We ran HSE06 on Ba2ZrS6 in P42/nmc and found that its theoretical band-gap energy is 2.2 eV.
We ran HSE06 on AlBO3 in P6322 and found that its theoretical band-gap energy is 5.5 eV.
When K2AlF5 in P4/mmm is calculated with r2SCAN0, the theoretical band-gap energy is 10.0 eV.
When NaCrH4 in P21 is calculated with HSE06, the theoretical band-gap energy is 3.8 eV.